DFT results

| crystal | space group | case | theory | remark | result |
|---|---|---|---|---|---|
| fluorinated α-Al2O3(0001), with 10.2 F per nm² | - | reaction Al* + F* + SiBr4(g) → AlBr* + SiFBr3(g) at a top Al atom (originally bonded to 3 F and 3 O), in a rebuilt form of the surface, 1.37 nm² cell | HSE06-D3(BJ)//r²SCAN+rVV10 | not checked against measurements; the starting site has a lower form; the surface has many rebuilt forms, and lower ones may exist | reaction energy of the ligand's uptake -0.35 eV |
| gas-phase abstraction Co(tmeda)Cl2 + H → Co(CH3N(CH2)CH2CH2N(CH3)CH3)Cl2 + H2 | - | tmeda: tetramethylethylenediamine | PBE0-D3(BJ)//ωB97X-D3(BJ) | the same calculation in ωB97M-V missed its lab check on transition metals' reaction enthalpies; spin-contaminated | ΔH_rxn at 298 K -67.4 kJ mol⁻¹ |
| Ta | Im-3m, #229 | manganese at a substitutional site | r²SCAN | not checked against measurements | Mn defect formation energy (reference: elemental bulk Mn) 0.38 eV |
| wurtzite AlN with Mg on 16.7% of the cation sites and Hf on 16.7% of the cation sites | - | (0001) film at +2% biaxial strain, one quasi-random Al32Mg8Hf8N48 cell | DFT-LDA | not checked against measurements | lattice parameter a 3.283 Å; c 4.851 Å |